{"compound": "bare Ru(0001) versus methylated amorphous SiO2 (a model of SiOCH), with 2.8 Si-CH3 and 1.4 OH per nm²", "system": "initial uptake of RuO4 after the inhibitor hexafluoroacetylacetone (enol) (100 Pa; a layer with a one-molecule gap in each cell wherever it stays), precursor at 10 Pa", "method": "transition-state theory on optB88-vdW//r2SCAN+rVV10 (no better than guessing on published processes)", "remark": "r2SCAN+rVV10 missed its lab check on sticking probabilities; first steps on ideal surfaces, not a film's selectivity; one patch of a glass that a learned potential made; the slab may have a lower form; this approach missed its lab check on selectivity; uptake on Ru(0001) may be too high; uptake on SiOCH may be too low", "log10 of the uptake rate on Ru(0001) over that on SiOCH (150 °C)": 12.0, "log10 of the uptake rate on Ru(0001) over that on SiOCH (250 °C)": 10.5, "log10 of the uptake rate on Ru(0001) over that on SiOCH (350 °C)": 9.5}